compound  space group  theory  result
rhombohedral Na3HgBi  R3m, no. 160  r2SCAN+rVV10 with the gap of HSE06, with independent particles  film extinction coefficient at 193 nm 1.46; Re(ñ) of the film at 193 nm 0.70; thickness needed to block 193 nm light to OD 3 79 nm
tetragonal PrZn2Ge2  I4/mmm, no. 139  r2SCAN, with independent particles  film extinction coefficient at 193 nm 2.41; Re(ñ) of the film at 193 nm 0.87
Li2AuGa  F-43m  r2SCAN, with independent particles  film extinction coefficient at 193 nm 1.97; Re(ñ) of the film at 193 nm 0.95
orthorhombic Gd2ZrO5  Cmcm, no. 63  r2SCAN with the gap of HSE06, with independent particles  film extinction coefficient at 193 nm 0.27; Re(ñ) of the film at 193 nm 2.72
Co  Fm-3m  r2SCAN, with independent particles  film extinction coefficient at 193 nm 1.54; Re(ñ) of the film at 193 nm 1.32; thickness needed to block 193 nm light to OD 3 71 nm
Sb4Se3  R-3m  r2SCAN+rVV10, with independent particles  film extinction coefficient at 193 nm 1.56; Re(ñ) of the film at 193 nm 0.86
orthorhombic CsAu3Ga2  Pnma, no. 62  r2SCAN, with independent particles  film extinction coefficient at 193 nm 1.42; Re(ñ) of the film at 193 nm 1.24
tetragonal ordered Sn0.75Ge0.25  P-4m2, no. 115  r2SCAN, with independent particles  film extinction coefficient at 193 nm 2.07; Re(ñ) of the film at 193 nm 0.64
orthorhombic HoCd3Pb  Imma, no. 74  r2SCAN, with independent particles  film extinction coefficient at 193 nm 1.86; Re(ñ) of the film at 193 nm 0.57
Pr3Be4Si4  Immm  r2SCAN, with independent particles  film extinction coefficient at 193 nm 2.35; Re(ñ) of the film at 193 nm 1.39; thickness needed to block 193 nm light to OD 3 47 nm
La3Bi2Se  P-3m1  r2SCAN+rVV10, with independent particles  film extinction coefficient at 193 nm 2.16; Re(ñ) of the film at 193 nm 1.52
triclinic Fe13Ti7O30  P1, no. 1  r2SCAN+U with the gap of HSE06, with independent particles  film extinction coefficient at 193 nm 1.19; Re(ñ) of the film at 193 nm 2.07
PrGa4  Imma  r2SCAN, with independent particles  film extinction coefficient at 193 nm 2.45; Re(ñ) of the film at 193 nm 0.68
monoclinic Na2Mn(SO4)2  C2/c, no. 15  r2SCAN+U with the gap of HSE06, with independent particles  film extinction coefficient at 193 nm 0.01; Re(ñ) of the film at 193 nm 1.77
hexagonal KAg3Zn2  P6/mmm, no. 191  r2SCAN, with independent particles  film extinction coefficient at 193 nm 1.14; Re(ñ) of the film at 193 nm 0.95
hexagonal Pb5V3O12  P63/m, no. 176  r2SCAN with the gap of HSE06, with independent particles  film extinction coefficient at 193 nm 0.97; Re(ñ) of the film at 193 nm 2.68
rhombohedral SrGa2O(BO3)2  R-3c, no. 167  r2SCAN with the gap of HSE06, with independent particles  film extinction coefficient at 193 nm 0.06; Re(ñ) of the film at 193 nm 1.79
CaCo3V4O12  Im-3  r2SCAN, with independent particles  film extinction coefficient at 193 nm 1.22; Re(ñ) of the film at 193 nm 1.90
cubic La3HfO  Pm-3m, no. 221  r2SCAN, with independent particles  film extinction coefficient at 193 nm 1.27; Re(ñ) of the film at 193 nm 1.07
PtAu  P4/mmm  r2SCAN, with independent particles  film extinction coefficient at 193 nm 1.39; Re(ñ) of the film at 193 nm 1.80; thickness needed to block 193 nm light to OD 3 77 nm
monoclinic CaCoSi2O6  C2/c, no. 15  r2SCAN+U with the gap of HSE06, with independent particles  film extinction coefficient at 193 nm 0.08; Re(ñ) of the film at 193 nm 1.98
orthorhombic TlCuHfS3  Cmcm, no. 63  r2SCAN with the gap of HSE06, with independent particles  film extinction coefficient at 193 nm 1.71; Re(ñ) of the film at 193 nm 2.18
tetragonal MnFe3Al4  I4/mmm, no. 139  r2SCAN, with independent particles  film extinction coefficient at 193 nm 2.18; Re(ñ) of the film at 193 nm 2.08
monoclinic Rb2Bi4Se7  P21/m, no. 11  r2SCAN+rVV10 with the gap of HSE06, with independent particles  film extinction coefficient at 193 nm 1.24; Re(ñ) of the film at 193 nm 0.86
triclinic CuNbO3F  P-1, no. 2  r2SCAN+U with the gap of HSE06, with independent particles  film extinction coefficient at 193 nm 0.80; Re(ñ) of the film at 193 nm 2.55
L21 Fe2CrAl  -  r2SCAN, with independent particles  film extinction coefficient at 193 nm 1.79; Re(ñ) of the film at 193 nm 1.61